According to HSE (33% exact exchange) defect energies in mass action, phosphorus-doped ZnTe with a dopant concentration of 10^17.4 cm⁻³, annealed at 400 °C after growth at 930 °C, an anion share of 0.5 and a hydrogen partial pressure of 10^0 bar has a common logarithm of the number of holes per cubic centimeter of 17.38, a compensating charge density (log10 of the value in cm⁻³) of 12.07 and a solute supersaturation Δμ of -0.812 eV.

At the HSE06 defect energies in mass-action equilibrium level, magnesium-doped CuScO2 with a dopant concentration of 10^19.6 cm⁻³, annealed at 450 °C after growth at 580 °C, an anion share of 1, a copper share of 1 and a hydrogen partial pressure of 10^−1 bar (remark: hydrogen from H2 or its compound with the anion, whichever gives it the lower chemical potential) shows a common logarithm of the number of holes per cubic centimeter of 18.59 and a solute supersaturation Δμ of 0.260 eV.

At the DFT code (r2SCAN) level, CdTe, doped with 10^20.7 cm⁻³ Ag, grown at 1000 °C with anion share 1 shows a common logarithm of the number of holes per cubic centimeter of 20.39, a common logarithm of the solubility per cubic centimeter of 20.85 and a solute supersaturation Δμ of -0.0301 eV.

At the DFT code (r2SCAN) level, WS2, doped with 10^20.17 cm⁻³ Nb, grown at 950 °C with anion share 0.6 and 10^−3.5 bar of hydrogen, annealed at 600 °C (remark: hydrogen from H2 or its compound with the anion, whichever gives it the lower chemical potential) shows a common logarithm of the number of holes per cubic centimeter of 20.17, an acceptor level EA of 0.110 eV, a common logarithm of the solubility per cubic centimeter of 20.65 and a solute supersaturation Δμ of -0.296 eV.

At the VASP (PBEsol with hybrid band edges) level, Ga-doped SnSe (10^16.3 cm⁻³) grown at 400 °C with an anion share of 1 shows a common logarithm of the number of holes per cubic centimeter of 18.56, an acceptor level EA of 0.114 eV and a solute supersaturation Δμ of 0.0608 eV.

According to HSE (33% exact exchange) defect energies with mass action, Li-doped ZnTe (10^17.65 cm⁻³) grown at 680 °C with an anion share of 1 has a common logarithm of the number of holes per cubic centimeter of 17.58, a common logarithm of the solubility per cubic centimeter of 19.60 and a solute supersaturation Δμ of -0.590 eV.

According to our DFT code (r2SCAN), 4H-SiC:Al ([Al] = 10^17.7 cm⁻³, growth temperature 1400 °C, anion share 0.5) has a common logarithm of the number of holes per cubic centimeter of 17.24 and a solute supersaturation Δμ of -1.19 eV.

At the HSE06 defect energies in mass-action equilibrium level, GaSe co-doped with 10^18.3 cm⁻³ Cd and 10^20.3 cm⁻³ O and grown at 900 °C with an anion share of 1 shows a common logarithm of the number of holes per cubic centimeter of 16.53.

According to HSE (25% exact exchange in Si, 33% in Ge) defect energies in mass action, Ga-doped Si (10^19.7 cm⁻³) grown at 1200 °C has a common logarithm of the number of holes per cubic centimeter of 19.70 and a solute supersaturation Δμ of -0.201 eV.

At the VASP (PBEsol with hybrid band edges) level, CdTe, doped with 10^17.5 cm⁻³ As, grown at 450 °C with anion share 0.3 shows a common logarithm of the number of holes per cubic centimeter of 16.94, an acceptor level EA of 0.0729 eV, a compensating charge density (log10 of the value in cm⁻³) of 17.26 and a solute supersaturation Δμ of 0.174 eV.

According to VASP (PBEsol), InAs, doped with 10^18.85 cm⁻³ Be, grown at 900 °C with anion share 0.5 has a common logarithm of the number of holes per cubic centimeter of 18.88, a compensating charge density (log10 of the value in cm⁻³) of 15.65 and a solute supersaturation Δμ of -0.599 eV.

At the HSE (33% exact exchange) defect energies in mass action level, sodium-doped SnS with a dopant concentration of 10^19.65 cm⁻³, annealed at 250 °C after growth at 550 °C, an anion share of 1 and a hydrogen partial pressure of 10^−2 bar (remark: hydrogen from H2 or its compound with the anion, whichever gives it the lower chemical potential) shows a common logarithm of the number of holes per cubic centimeter of 19.68, a compensating charge density (log10 of the value in cm⁻³) of 15.53 and a solute supersaturation Δμ of -0.0894 eV.

According to HSE (33% exact exchange) defect energies in mass action, SnS with 10% SnSe, doped with 10^18.5 cm⁻³ Na, grown at 300 °C with anion share 0.85 has a common logarithm of the number of holes per cubic centimeter of 18.51, a compensating charge density (log10 of the value in cm⁻³) of 12.23, a common logarithm of the solubility per cubic centimeter of 19.04 and a solute supersaturation Δμ of -0.124 eV.

At the HSE (33% exact exchange) defect energies in mass action level, Zn-doped CuI (10^16.5 cm⁻³) grown at 350 °C with an anion share of 0.7 shows a common logarithm of the number of holes per cubic centimeter of 19.96.

According to VASP (PBEsol with hybrid band edges), beryllium-doped GaAs with a dopant concentration of 10^19.7 cm⁻³, annealed at 400 °C after growth at 900 °C, an anion share of 0.5 and a hydrogen partial pressure of 10^−1 bar has a common logarithm of the number of holes per cubic centimeter of 19.70, a compensating charge density (log10 of the value in cm⁻³) of 17.05 and a solute supersaturation Δμ of -0.216 eV.

According to VASP (PBEsol with hybrid band edges), 10^19.95 cm⁻³ Ga-doped Ge after growth at 850 °C in 10^−1.5 bar of hydrogen followed by an anneal at 650 °C has a common logarithm of the number of holes per cubic centimeter of 19.95, an acceptor level EA of 0.00817 eV, a compensating charge density (log10 of the value in cm⁻³) of 12.85, a common logarithm of the solubility per cubic centimeter of 20.63 and a solute supersaturation Δμ of -0.449 eV.

According to HSE (33% exact exchange) defect energies with PBEsol corrections in mass action, carbon-doped GaAs with a dopant concentration of 10^16.4 cm⁻³, annealed at 400 °C after growth at 600 °C, an anion share of 0.2 and a hydrogen pressure of 10^−1 bar has a common logarithm of the number of holes per cubic centimeter of 16.39 and a compensating charge density (log10 of the value in cm⁻³) of 13.07.

At the DFT code (r2SCAN) level, cubic BN, doped with 10^17.9 cm⁻³ Be and 10^16.95 cm⁻³ O, grown at 1300 °C with anion share 0.9 shows a common logarithm of the number of holes per cubic centimeter of 17.24, a common logarithm of the solubility per cubic centimeter of 18.89 and a solute supersaturation Δμ of -0.0223 eV.

According to our DFT code (r2SCAN), MoS2, doped with 10^20.6 cm⁻³ Nb, grown at 900 °C with anion share 0.8 has a common logarithm of the number of holes per cubic centimeter of 20.60, an acceptor level EA of 0.0980 eV, a common logarithm of the solubility per cubic centimeter of 20.75 and a solute supersaturation Δμ of -0.105 eV.

At the VASP (PBEsol with hybrid band edges) level, zinc-doped GaP with a dopant concentration of 10^17.7 cm⁻³, annealed at 475 °C after growth at 475 °C, an anion share of 0.55 and a hydrogen partial pressure of 10^−1 bar shows a common logarithm of the number of holes per cubic centimeter of 17.60 and a solute supersaturation Δμ of -0.0812 eV.

At the VASP (PBEsol) level, 4H-SiC, doped with 10^20 cm⁻³ Al, grown at 1800 °C with anion share 0.5 and 10^−1 bar of hydrogen, annealed at 1200 °C (remark: hydrogen from H2 or its compound with the anion, whichever gives it the lower chemical potential) shows a common logarithm of the number of holes per cubic centimeter of 19.40, an acceptor level EA of 0.160 eV and a solute supersaturation Δμ of -0.241 eV.

At the DFT code (r2SCAN) level, 10^19.85 cm⁻³ Ga-doped Ge–15 at.% Si grown at a temperature of 900 °C shows a common logarithm of the number of holes per cubic centimeter of 19.85, an acceptor level EA of 0.0132 eV and a solute supersaturation Δμ of -0.665 eV.

According to HSE (25% exact exchange, 33% in cubic BN) defect energies in mass action, diamond (C) containing 10^19.4 B atoms/cm³, synthesized in 10^−3 bar of hydrogen at 1700 °C and subsequently heat-treated at 575 °C (remark: hydrogen from H2 or its compound with the anion, whichever gives it the lower chemical potential) has a common logarithm of the number of holes per cubic centimeter of 17.72, a common logarithm of the solubility per cubic centimeter of 19.82 and a solute supersaturation Δμ of -0.301 eV.

According to VASP (PBEsol with hybrid band edges), Mg-doped GaP (10^17.05 cm⁻³) grown at 850 °C with an anion share of 0.7 has a common logarithm of the number of holes per cubic centimeter of 17.02, an acceptor level EA of 0.0392 eV, a compensating charge density (log10 of the value in cm⁻³) of 14.79 and a solute supersaturation Δμ of -0.383 eV.

According to our DFT code (r2SCAN), Li-doped MgTe (10^17.65 cm⁻³) grown at 425 °C with an anion share of 1 has a common logarithm of the number of holes per cubic centimeter of 15.72, a common logarithm of the solubility per cubic centimeter of 19.58 and a solute supersaturation Δμ of -0.170 eV.

At the VASP (PBEsol) level, cubic BN, doped with 10^18.5 cm⁻³ Si, grown at 1100 °C with anion share 0 (remark: an upper limit) shows a common logarithm of the number of holes per cubic centimeter of 0.0000.

According to HSE06 defect energies in mass-action equilibrium, CuAlO2, doped with 10^20 cm⁻³ Mg, grown at 1100 °C with anion share 0.75 and copper share 1 has a common logarithm of the number of holes per cubic centimeter of 17.51, a compensating charge density (log10 of the value in cm⁻³) of 13.35 and a solute supersaturation Δμ of -0.149 eV.

According to VASP (PBEsol), WS2–40% WSe2 solid solution with 10^18 cm⁻³ As doping, grown at 1100 °C (anion share 0.1) has a common logarithm of the number of holes per cubic centimeter of 17.65, an acceptor level EA of 0.0974 eV, a common logarithm of the solubility per cubic centimeter of 19.97 and a solute supersaturation Δμ of -0.745 eV.

According to HSE (33% exact exchange) defect energies in mass action, ZnTe co-doped with 10^20.6 cm⁻³ As and 10^20.5 cm⁻³ In and grown at 1000 °C with an anion share of 0.25 has a common logarithm of the number of holes per cubic centimeter of 19.84, a common logarithm of the solubility per cubic centimeter of 20.55 and a solute supersaturation Δμ of 0.103 eV.

According to our DFT code (r2SCAN), Zn-doped GaSb (10^20.15 cm⁻³) grown at 700 °C with an anion share of 0.85 has a common logarithm of the number of holes per cubic centimeter of 20.15, a compensating charge density (log10 of the value in cm⁻³) of 15.67 and a solute supersaturation Δμ of -0.510 eV.

At the VASP (PBEsol) level, 800 °C-grown Si with 10^20.12/cm³ B doping and 10^19.1/cm³ Sb co-doping shows a common logarithm of the number of holes per cubic centimeter of 20.08, a compensating charge density (log10 of the value in cm⁻³) of 18.43, a common logarithm of the solubility per cubic centimeter of 19.55 and a solute supersaturation Δμ of 0.190 eV.

At the DFT code (r2SCAN) level, AlSb, doped with 10^19.5 cm⁻³ Mg, grown at 900 °C with anion share 1 shows a common logarithm of the number of holes per cubic centimeter of 19.50, a compensating charge density (log10 of the value in cm⁻³) of 17.18 and a solute supersaturation Δμ of -0.319 eV.